Computed values

formula & system & method & remark & result \\
\hline
4-formula-unit SrTiO3 perovskite supercell with 1 Hf substituted for Ti & (111) epitaxy on SrRuO3, misfit fully accommodated elastically, film symmetry P1 & DFT (LDA) & not checked against measurements; for one orientation of the dopants & calculated band-gap energy 2.1 eV \\
interstitial O in amorphous Ga-Zn oxide (Ga:Zn = 1:5) & at a site where it rests at charge 0 as a peroxide ion, with O bonded to Zn at 2.03 Å, Zn at 2.04 Å, and O bonded to Zn at 1.90 Å, Zn at 2.16 Å & HSE06 (relaxed in HSE06) & a learned potential made the glass; not checked against measurements, and a related check on crystals missed; one site in one model & (0/-) CTL below the CBM 1.33 eV; (-/2-) CTL below the CBM 1.45 eV; (0/2-) CTL above the VBM 1.18 eV; acceptor ionization energy (0/-) 1.24 eV; (-/2-) CTL above the VBM 1.11 eV \\
Mo(110) (clean surface) & ordered monolayer of the amine C10H6F17N (R-NH2 → RNH2*, R = 1H,1H,2H,2H-perfluorodecyl), 1-molecule cell, 3.58 molecules/nm² & BEEF-vdW on rev-vdW-DF2 geometries & not checked against measurements & ΔE_rxn per molecule (vs uncoated surface + gas, negative if favourable) -1.61 eV; work function of the bare surface 4.79 eV \\
adsorbate-free Ru (0001) facet & S atom (in C4H4S; bonded to C, and to 2 Ru of the surface) of reacted thiophene (rearranged), surface coverage 0.99 nm⁻² & PBEsol ΔSCF on r2SCAN+rVV10 geometries & its lab check passed, but had no case like this; other products may be lower & binding energy of the S 2p3/2 photoemission line (zero at the Fermi level, calibrated using one measured line) 162.49 eV \\
gaseous CF3OCH3 & name: methyl trifluoromethyl ether & ωB97X-D3(BJ) & - & Hirshfeld charge summed over the atoms of the CH3 moiety 0.16 e; O partial atomic charge (Hirshfeld) -0.17 e; charge from Hirshfeld population analysis on the C atom with no H attached 0.27 e; lowest Hirshfeld partial charge on any F atom -0.09 e; most positive fluorine Hirshfeld atomic charge -0.08 e \\
an isolated pair of neutral Br and W atoms & lowest electronic state found, relative to the separate atoms & scalar-relativistic PBE0 & not checked against measurements; lacks spin-orbit coupling, which matters here & E_int at R = 1.8 Å 2.973 eV; E_int at R = 2 Å -1.491 eV; E_int at R = 2.2 Å -3.210 eV \\
aqueous [Al(OH)2(H2O)3]⁺ & trigonal bipyramidal, singlet & B3LYP-D4/C-PCM with no outer waters & - & largest harmonic vibrational wave number ν̃ 3851 1/cm \\
amorphous Si3N4 with surface densities of 4.3 NH2 and 4.3 NH per nm² & reaction N-H* + SiH3Cl → N-SiH2Cl* + H2, at a gas pressure of 10 Pa, in a 1.16 nm² simulation cell & transition-state theory on ωB97M-V//r2SCAN+rVV10 & r2SCAN+rVV10 missed its lab check on sticking probabilities; its edge-sharing tetrahedra may be unusually reactive; one patch of a glass that a learned potential made; other bonds change too; the slab has a lower form; with estimated vibrations & lg(r_net / s⁻¹) per site, competing pathways excluded, T = 150 °C -9.8; lg(r_net / s⁻¹) per site, competing pathways excluded, T = 250 °C -7.9; lg(r_net / s⁻¹) per site, competing pathways excluded, T = 350 °C -6.6; lg(r_net / s⁻¹) per site, competing pathways excluded, T = 450 °C -5.7 \\
oxygen vacancy in 2:1:3 amorphous In-Ga-Zn oxide (In:Ga:Zn cation ratio) & structure 1, 162 atoms per cell & DFT (r2SCAN) & a learned potential made the glass; not checked against measurements; corrected for the glass's own relaxation & long-range diffusion barrier relative to the most stable site, q = +2 1.77 eV \\
Zn-Si co-doped wurtzite AlN with 8.33% Zn and 8.33% Si on the cation sites & (0001) film, +2% biaxial strain, one Al40Zn4Si4N48 SQS, single-domain & r2SCAN+rVV10 & this method missed its lab check & effective d33 of a film clamped by its substrate, along the film normal 5.53 pm/V \\
BH3 adsorbed on the clean Cu(111) surface & adsorbed without dissociation, 1.14/nm² & RPBE & the same calculation in r2SCAN+rVV10 missed its lab check & ΔE_ads relative to ½ B2H6(g) -0.02 eV \\
amorphous SiO2 with 4.1 OH/nm² & reaction [C2H3O2]* + Ru(dmbd)(CO)3 → [C2H3O2]Ru(dmbd)(CO)2* + CO (Ru(dmbd)(CO)3 = tricarbonyl(2,3-dimethylbutadiene)ruthenium) at a full inhibitor layer of acetic acid (bound by AcOH + OH* → C2H3O2* + H2O; 3.4 per nm²), less one molecule per cell,, at a gas pressure of 10 Pa, in a 1.45 nm² simulation cell & transition-state theory on ωB97M-V//r2SCAN+rVV10 & not checked against measurements; one patch of a glass that a learned potential made; the slab has a lower form; with estimated vibrations & EA (Arrhenius) for volatile product desorption at 250 °C 0.17 eV; log10(k_des/s⁻¹) of the gaseous product at 250 °C 11.2 \\